ZnMnSb in P21/m, monoclinic was studied in DFT-r2SCAN, where its distance between the nearest manganese and zinc atoms equals 2.68 Å and its distance between the nearest zinc and antimony atoms equals 2.71 Å.
Within r²SCAN+rVV10 shifted to the HSE06 gap, InNa2KCl4 in P2/m, monoclinic is found to have a refractive index n (λ → ∞) of 1.79, a high-frequency dielectric constant of 3.21, a RI at 589 nm of 1.85, a Δn(λ → ∞) of 0.015, a birefringence value (Δn) at λ = 589 nm of 0.010 and an Abbe's number of 19.
Within DFT-r2SCAN, V2RhSrO8 in P-3m1, trigonal is found to have a calculated VBM-to-CBM gap of the insulating spin channel of 2.29 eV.
As3Se4 in C2/m was studied in r²SCAN+rVV10, where its ħω_p (intraband, unscreened) equals 3.09 eV, its lowest bare plasma energy over all polarisations equals 1.64 eV, its lowest plasmon energy equals 19.54 eV, its solar energy absorption of an opaque layer equals 37 %, its fraction of daylight transmitted by a 10-nm-thick film equals 13 % and its width of the hyperbolic frequency range equals 0.07 eV.
MnMg2BiO6 in R3, rhombohedral was studied in r²SCAN+U, where its modulus of rigidity equals 80.9 GPa, its modulus of elasticity in tension equals 206 GPa, its ν equals 0.27, its density equals 6.14 g/cm3, its bulk modulus equals 152 GPa and its universal anisotropy index A^U equals 0.10.
Within DFT-r2SCAN, FeCu3S4 in P-43m, cubic is found to have a Cu 3d PDOS at EF (states/eV/Cu atom) of 0.24, a Fe 3d PDOS at EF (states/eV/Fe atom) of 0.34 and a S 3p PDOS at EF (states/eV/S atom) of 0.41.
C12H24CaCl2N6O7 in C2, monoclinic was studied in r²SCAN+rVV10, where its mean Bader atomic volume of calcium equals 12.3 Å³, its mean Bader atomic volume of carbon equals 8.0 Å³, its mean Bader atomic volume of oxygen equals 18.5 Å³, its mean Bader atomic volume of nitrogen equals 14.3 Å³, its mean Bader atomic volume of hydrogen equals 4.1 Å³ and its mean Bader atomic volume of chlorine equals 34.0 Å³.
Within r²SCAN+rVV10, PuTl2Se3 in P21/m, monoclinic is found to have a modulus of the Pu atomic spin moment with SO coupling of 3.98 μB.